Hf2NbC3 (#139), (001) face, 20.4 Å film by hybrid DFT (HSE06) => work function 3.5 eV
Ir2Ni (#139), (001) face, 10.8 Å film by DFT-PBEsol => work function 5.7 eV
Pb5CdSe6 (#12), (010) face, 6.4 Å film by BLYP => work function 4.2 eV
Sr3Au4Cu2 (#12), (110) face, 8.3 Å film by r²SCAN+D3(BJ)-ATM+SOC => work function 3.0 eV